First-principles data

wurtzite InP (P63mc) | PET-OMAD-S (machine-learned potential) | elastic modulus C44 26.19 GPa | ν (Hill average) 0.297 | Vickers hardness (empirical model) 4.516 GPa | longitudinal sound speed in the polycrystalline material 4.661 km s⁻¹ | polycrystalline transverse sound velocity 2.506 km s⁻¹ | elastic Debye temperature θD 283.3 K; vs experiment: InP (F-43m): Poisson's ratio 0.36, microindentation hardness 435 kgf/mm², Debye temperature 420 K; InP (zincblende, F-43m): longitudinal speed of sound 5.13 km/s (300 K), transverse speed of sound 3.1 km/s (300 K)
Hg2SSe (P3m1) | DFT (PBEsol) | elastic modulus C44 12.11 GPa | ν (Hill average) 0.378 | longitudinal sound speed in the polycrystalline material 3.081 km s⁻¹ | polycrystalline transverse sound velocity 1.365 km s⁻¹ | elastic Debye temperature θD 152.4 K
PbSiS4 (I-4) | PET-OMat-S (machine-learned potential) (remark: doubtful: it relaxed to a cell whose proportions differ from the given one's by over 8%) | elastic modulus C44 11.53 GPa
ZrSiC2 (P6_3mc, no. 186) | PET-OMat-S (machine-learned potential) | elastic modulus C44 36.31 GPa